[DFT-PBEsol] GdSeF (space group P4/nmm): calculated electronic band gap = 0.60 eV
[DFT-HSE06] wurtzite GaN (space group P63mc): calculated electronic band gap = 3.20 eV; vs measured: band gap = 3.4 eV (wurtzite, at Γ)
[DFT-HSE06] K2CuAuO4 (space group Amm2): calculated electronic band gap = 2.35 eV
[HSE03] Fe3GaSi2 (space group P6/mmm), -0.8% biaxial strain in the (0001) plane: calculated electronic band gap = 0.00 eV
[evGW0@PBEsol] LiZn2GaO4 (space group I-42m): calculated electronic band gap = 3.98 eV
[DFT-HSE06] K2YBiSe3S (space group Pm): calculated electronic band gap = 2.62 eV
[TPSSh] CaV2O6 (space group C2/m), -1% uniaxial strain along [001]: calculated electronic band gap = 3.89 eV
[DFT-HSE06] TaV (space group P4/nmm), periodic 4/4 multilayer: calculated electronic band gap = 0.00 eV
[TPSS] Fr2AsCl5 (space group I4mm): calculated electronic band gap = 3.42 eV
[DFT-r2SCAN] ordered MgSi0.5Ge0.5P2 (space group I-4): calculated electronic band gap = 1.73 eV
[WC] HfTi2GeO8 (space group Cmmm): calculated electronic band gap = 1.73 eV
[DFT-r2SCAN] LaMg2Si2 (space group I4/mmm): calculated electronic band gap = 0.00 eV
[DFT-HSE06] Y4ZnGe3 (space group P4/mmm): calculated electronic band gap = 0.00 eV
[DFT-HSE06] BeMg3Te4 (space group Cm), [010] axis strained uniaxially by -1.5%: calculated electronic band gap = 3.07 eV
[DFT-r2SCAN] L12 PtNi3 (space group Pm-3m), -1% (110) biaxial strain: calculated electronic band gap = 0.00 eV
[r2SCAN+rVV10] ZrSc2Fe3Pt6 (space group C2/m): calculated electronic band gap = 0.00 eV
[PBEsol+SOC] AuIn (space group Pm-3m): calculated electronic band gap = 0.00 eV; vs measured: AuIn (phase not stated): band gap = 0 eV (a metal, no gap)
[DFT-HSE06] SrNb2Ir2 (space group I4/mmm): calculated electronic band gap = 0.00 eV
[DFT-HSE06] ordered Mg0.5Hg0.5O (space group R-3m): calculated electronic band gap = 3.25 eV
[DFT-HSE06] Al4P3Sb (space group R3m), +2.4% uniaxial strain along [0001]: calculated electronic band gap = 0.52 eV
[DFT-HSE06] LaZr2Zn (space group P4/mmm): calculated electronic band gap = 0.00 eV
[DFT-PBEsol] HfSi7 (space group Fm-3m): calculated electronic band gap = 0.00 eV
[HISS+SOC] VMoN (space group P4/nmm): calculated electronic band gap = 0.00 eV
[TASK] TaWSe3Te (space group P3m1), under biaxial strain of +3% in the (0001) plane, other dimensions fixed: calculated electronic band gap = 0.00 eV
[DFT-HSE06] Hf2WPd (space group P4/mmm), +4.5% [110] uniaxial strain, lateral dimensions fixed: calculated electronic band gap = 0.00 eV
[HISS] TiCoCuAl (space group Pmmm): calculated electronic band gap = 0.00 eV
[HSEsol+SOC] Rh4Sn3Pb5 (space group P-43m), +2.4% [110] uniaxial strain, lateral dimensions fixed: calculated electronic band gap = 0.00 eV
[DFT-HSE06] chalcopyrite CuInS2 (space group I-42d), +3% biaxial strain in the (001) plane, other dimensions held: calculated electronic band gap = 1.06 eV; vs measured: unstrained CuInS2 (chalcopyrite, I-42d): band gap = 1.55 eV
[WC] LiAgBiAsO6 (space group R3): calculated electronic band gap = 0.00 eV
[DFT-HSE06] Li2PbGeS3Se (space group Cm), +2% biaxial strain in the (010) plane, other dimensions held: calculated electronic band gap = 2.76 eV
[DFT-HSE06] In4Al2NSb5 (space group Pm): calculated electronic band gap = 0.00 eV
[DFT-HSE06] ordered ZnS0.5Te0.5 (space group R3m), under biaxial strain of +3% in the (10-10) plane, other dimensions fixed: calculated electronic band gap = 1.03 eV; vs measured: unstrained ZnS0.5Te0.5 (alloy): band gap = 2.36 eV